First-principles data

Ni6InSb [P-6m2] was studied in hybrid DFT (HSE06), where its longitudinal wave velocity of the polycrystalline aggregate equals 5.263 km/s, its polycrystalline transverse sound velocity equals 2.650 km/s and its Debye characteristic temperature from elastic data equals 381.5 K.

Within DFT (r2SCAN), ordered CdS<sub>0.5</sub>Se<sub>0.5</sub> [P-4m2, no. 115] (+4.5% equibiaxial strain in (110)) is found to have a theoretical E<sub>g</sub>^dir of 0.977 eV.

tetragonal TaNbCu3In3 [P4mm] was studied in r2SCAN+SOC, where its mean atomic volume equals 17.1 A^3/atom.

CrRu2Pb [R-3m] (on the lattice of CrRu2Sn) was studied in DFT (r2SCAN), where its magnetization M equals 0.00 Bohr magnetons per atom.

Within PET-OMAD-S (machine-learned potential), zirconium tungsten nitride (Zr<sub>2</sub>WN) [P6<sub>3</sub>/mmc, no. 194] (remark: without LO-TO splitting) is found to have a highest Γ-point phonon frequency of 552 1/cm.

ScNbGe [P4/nmm] was studied in DFT-PBEsol, where its lowest zone-center optical phonon frequency (negative if imaginary) equals 123.3 1/cm.

Within PET-MAD-S 1.6 (machine-learned potential), MgGa<sub>2</sub>GeN<sub>4</sub> [Pmm2, no. 25] is found to have an arithmetic mean of the Voigt and Reuss shear moduli of 98.19 GPa, a VRH Young's modulus of 245.2 GPa, a Hill-averaged Poisson ratio of 0.249, a longitudinal wave velocity of the polycrystalline aggregate of 7.504 km/s, a polycrystalline transverse sound velocity of 4.340 km/s and a Debye characteristic temperature from elastic data of 632.8 K.

copper indium gallium selenide (Cu<sub>2</sub>InGaSe<sub>4</sub>) [I-42m, no. 121] was studied in PBEsol+D3(BJ), where its formation energy equals -0.37 eV per atom.